First-principles data

| Formula | Theory | Remark | Result |
|---|---|---|---|
| amorphous Zr75La25 oxide | r2SCAN+rVV10 | a learned potential made the glass | ρ 5.635 g/cm^3; elastic modulus (E) 114 GPa; mean cation coordination number 6.53; bond length (mean) 2.230 angstrom; energy of formation ΔEf -3.69 eV per atom |
| a-Ge0.14Te0.86 | r2SCAN+rVV10 | a learned potential made the glass | ρ 5.532 g/cm^3; elastic modulus (E) 19.1 GPa; mean coordination number 2.46; energy of formation ΔEf 0.0929 eV per atom |
| a-Sn0.38Ga0.26In0.2Zn0.16O1.61 | r2SCAN+rVV10 | a learned potential made the glass | ρ 6.296 g/cm^3; elastic modulus (E) 121 GPa; mean cation coordination number 5.38; bond length (mean) 2.047 angstrom; energy of formation ΔEf -1.80 eV per atom |
| amorphous silicon calcium yttrium oxide (Ca/(Si+Ca+Y) = 0.17, Y/(Si+Ca+Y) = 0.11) | r2SCAN+rVV10 | a learned potential made the glass | ρ 2.768 g/cm^3; elastic modulus (E) 71.1 GPa; mean cation coordination number 4.57; bond length (mean) 1.890 angstrom; energy of formation ΔEf -3.14 eV per atom |
| a-Ga0.83Zr0.17O1.58 | r2SCAN+rVV10 | a learned potential made the glass | ρ 5.261 g/cm^3; elastic modulus (E) 118 GPa; mean cation coordination number 4.88; bond length (mean) 1.943 angstrom; energy of formation ΔEf -2.31 eV per atom |
| amorphous Sb15Te74Se11 | r2SCAN+rVV10 | a learned potential made the glass | ρ 5.691 g/cm^3; elastic modulus (E) 18.2 GPa; mean coordination number 2.38; bond length (mean) 2.822 angstrom; energy of formation ΔEf 0.0533 eV per atom |
| amorphous Al58Si42 oxynitride with 25% N | r2SCAN+rVV10 | a learned potential made the glass | ρ 2.896 g/cm^3; elastic modulus (E) 145 GPa; mean cation coordination number 4.19; bond length (mean) 1.762 angstrom; energy of formation ΔEf -2.56 eV per atom |
| a-Zn0.63In0.22Al0.15O1.19 | r2SCAN+rVV10 | a learned potential made the glass | ρ 5.468 g/cm^3; elastic modulus (E) 99.9 GPa; mean cation coordination number 4.48; bond length (mean) 2.003 angstrom; energy of formation ΔEf -1.87 eV per atom |
| a-Ge0.14Si0.17Sb0.25Te0.092Se0.348 | a learned potential | - | ρ 4.501 g/cm^3; atomic number density 32.03 atoms/nm³; mean coordination number 2.98 |
| a-Sn0.13Ge0.11Sb0.25Te0.51 | r2SCAN+rVV10 | a learned potential made the glass | ρ 5.889 g/cm^3; elastic modulus (E) 24.8 GPa; mean coordination number 2.89; bond length (mean) 2.880 angstrom; energy of formation ΔEf -0.0211 eV per atom |
| a-In0.68Al0.32O1.5 | r2SCAN+rVV10 | a learned potential made the glass | ρ 5.795 g/cm^3; elastic modulus (E) 110 GPa; mean cation coordination number 5.22; bond length (mean) 2.050 angstrom; energy of formation ΔEf -2.23 eV per atom |
| a-Ge0.26Se0.555S0.185 | a learned potential | - | ρ 3.513 g/cm^3; atomic number density 30.82 atoms/nm³; mean coordination number 2.524 |
| a-Si0.58Ca0.42O1.58 | r2SCAN+rVV10 | a learned potential made the glass | ρ 2.737 g/cm^3; elastic modulus (E) 73.8 GPa; mean cation coordination number 4.92; bond length (mean) 2.027 angstrom; energy of formation ΔEf -3.17 eV per atom |
| a-Nb0.61La0.17Ti0.12Si0.1O2.22 | r2SCAN+rVV10 | a learned potential made the glass | ρ 4.600 g/cm^3; elastic modulus (E) 79.2 GPa; mean cation coordination number 5.83; bond length (mean) 2.070 angstrom; energy of formation ΔEf -3.07 eV per atom |
| non-crystalline Zr0.59Al0.34Ta0.07O1.865 | r2SCAN+rVV10 | a learned potential made the glass | ρ 5.041 g/cm^3; elastic modulus (E) 139 GPa; mean cation coordination number 5.84; bond length (mean) 2.034 angstrom; energy of formation ΔEf -3.47 eV per atom |
| a-Ti0.6Al0.4O1.8 | r2SCAN+rVV10 | a learned potential made the glass | ρ 3.629 g/cm^3; elastic modulus (E) 132 GPa; mean cation coordination number 5.23; bond length (mean) 1.892 angstrom; energy of formation ΔEf -3.26 eV per atom |
| amorphous Si50B21La17Sr12 oxide | r2SCAN+rVV10 | a learned potential made the glass | ρ 3.468 g/cm^3; elastic modulus (E) 63.4 GPa; mean cation coordination number 4.72; bond length (mean) 1.994 angstrom; energy of formation ΔEf -3.10 eV per atom |
| a-Ge0.05Sb0.19S0.76 | r2SCAN+rVV10 | a learned potential made the glass | ρ 3.162 g/cm^3; elastic modulus (E) 15.9 GPa; bond length (mean) 2.323 angstrom; energy of formation ΔEf -0.0847 eV per atom |
| Co0.71Ni0.08P0.21 metallic glass | r²SCAN | a learned potential made the glass | ρ 8.082 g/cm^3; mean coordination number 11.9; bond length (mean) 2.468 angstrom; energy of formation ΔEf -0.126 eV per atom |
| a-Mo0.78Al0.17N0.05 | r²SCAN | a learned potential made the glass | ρ 8.654 g/cm^3; mean coordination number 12.4; bond length (mean) 2.831 angstrom; energy of formation ΔEf 0.123 eV per atom |
| a-Ti0.87Nb0.13O2.06 | r2SCAN+rVV10 | a learned potential made the glass | ρ 4.079 g/cm^3; elastic modulus (E) 122 GPa; mean cation coordination number 5.68; bond length (mean) 1.949 angstrom; energy of formation ΔEf -3.23 eV per atom |
| amorphous Si48La21Y18Al13 oxide | r2SCAN+rVV10 | a learned potential made the glass | ρ 3.978 g/cm^3; elastic modulus (E) 83.8 GPa; mean cation coordination number 5.22; bond length (mean) 2.075 angstrom; energy of formation ΔEf -3.37 eV per atom |
| amorphous zirconium yttrium oxynitride (Y/(Zr+Y) = 0.36, N/(N+O) = 0.08) | r2SCAN+rVV10 | a learned potential made the glass | ρ 5.344 g/cm^3; elastic modulus (E) 126 GPa; mean cation coordination number 6.35; bond length (mean) 2.202 angstrom; energy of formation ΔEf -3.55 eV per atom |
| amorphous zirconium barium oxynitride (Ba/(Zr+Ba) = 0.25, N/(N+O) = 0.13) | r2SCAN+rVV10 | a learned potential made the glass | ρ 5.410 g/cm^3; elastic modulus (E) 94.6 GPa; mean cation coordination number 6.34; bond length (mean) 2.324 angstrom; energy of formation ΔEf -3.28 eV per atom |